TlFe$_3$S$_2$O$_{14}$H$_6$ (space group R$\bar{3}$m, no. 166) by r2SCAN+U → abs(C$_Q$) for H 0.269 MHz, highest NQR transition frequency for H 0.206 MHz, principal component of the electric field gradient at the sulfur site -2.16 ×10²¹ V/m², quadrupole asymmetry parameter for sulfur 0.01, abs(C$_Q$) for S 3.62 MHz, highest NQR transition frequency for S 1.81 MHz
Bi$_3$MgLa (space group Pbcm, no. 57) by r2SCAN+rVV10 → abs(C$_Q$) for Mg 2.37 MHz, highest NQR transition frequency for Mg 0.711 MHz